r²SCAN+U predicts that NiCoPuO6 (space group P-31c) has a Ni atomic magnetic moment μ(Ni) of 1.68 Bohr magnetons, a Co atomic magnetic moment μ(Co) of 0.04 Bohr magnetons, a Pu atomic magnetic moment μ(Pu) of 1.39 Bohr magnetons and an O atomic magnetic moment μ(O) of -0.07 Bohr magnetons. hybrid DFT (HSE06) gives CoSeO4·H2O (space group C2/c) a theoretical minimum vertical gap between the valence and conduction bands of 4.44 eV. DFT (r2SCAN) predicts that Nb5WMn4 (space group P4/mmm) has a Re εr at 633 nm wavelength of 4.6 and an absorptive part ε2 of the complex permittivity for 633 nm light of 40. DFT (r2SCAN) gives Li4Ga (space group R-3m) a Re εr at 633 nm wavelength of -12 and an absorptive part ε2 of the complex permittivity for 633 nm light of 5.8. DFT (r2SCAN) gives Zr2In9 (space group P-3m1) a mean atoms-in-molecules (AIM) basin volume for Zr of 17.7 Å^3 and a mean atoms-in-molecules (AIM) basin volume for In of 25.5 Å^3. DFT (r2SCAN) predicts that NiPt (space group Pmmn) has a n(Ni 3d) per atom summed over filled states of 8.7, a band center ε_3d − EF of occupied Ni states of -2.18 eV, a n(Pt 5d) per atom summed over filled states of 9.0 and a band center ε_5d − EF of occupied Pt states of -3.75 eV. DFT (r2SCAN) gives La2Ni4Ga3Sn (space group P-4m2) a CIELAB lightness of 78, a redness (a*) of 2, a CIE b* of 8 and a C*ab of 9. DFT (r2SCAN) gives YbIn2S4 (space group Cccm) a heat of formation of -1.19 eV/atom. DFT (r2SCAN) gives YSc3Al8 (space group R3m) an energy width ΔE of the hyperbolic window of 0.00 eV and a mean imaginary dielectric constant ε₂ due to interband transitions at wavelengths of 800 to 2500 nm of 28. DFT (r2SCAN) gives Ca2Cu2ThS5 (space group C2/m) a r2SCAN gap without SOC of 1.18 eV. r²SCAN+rVV10 gives Y5BiTe4 (space group Immm) a Re εr at 633 nm wavelength of 2.0 and an absorptive part ε2 of the complex permittivity for 633 nm light of 3.3. DFT (r2SCAN) gives BaAu2As2 (space group P21/m) an imaginary dielectric function ε2 (interband only) at 3 eV of 11 and an imaginary dielectric function ε2 (interband only) at 5 eV of 7.7. DFT (r2SCAN) predicts that Zr3Ga3Al (space group C2/m) has a ratio of absorption cross-section to particle volume for a small sphere suspended in water at wavelengths of 400 to 700 nm of 14 μm²/μm³ and a ratio of absorption cross-section to particle volume for a small sphere suspended in water at wavelengths of 700 to 1350 nm of 5.9 μm²/μm³. DFT (r2SCAN) predicts that SrAu9Zn3 (space group C2/m) has a ratio of absorption cross-section to particle volume for a small sphere suspended in water at wavelengths of 400 to 700 nm of 25 μm²/μm³ and a ratio of absorption cross-section to particle volume for a small sphere suspended in water at wavelengths of 700 to 1350 nm of 3.0 μm²/μm³. DFT (r2SCAN) gives SrPd4B (space group Pnma) a shortest Pd–B distance of 2.07 Å and a shortest Sr–Pd distance of 3.03 Å. DFT (r2SCAN) predicts that ScHf2ZrP4 (space group P2/m) has a Vzz(Sc) of -0.23 ×10²¹ V/m², an asymmetry parameter η of the Sc EFG tensor of 0.36, an absolute value of eQV_zz/h at the scandium nucleus of 1.23 MHz, a maximum scandium nuclear quadrupole resonance (NQR) frequency of 0.259 MHz, a Vzz(Zr) of -0.91 ×10²¹ V/m² and an asymmetry parameter η of the Zr EFG tensor of 0.80.